formula & space group & functional & bandwidth of hyperbolic dispersion [eV] & average interband dielectric loss factor ε″ over the 800–2500 nm band \\
\hline
Ca2YMgSe4 & P2/m & DFT (r2SCAN) & 0.00 & 1.2 \\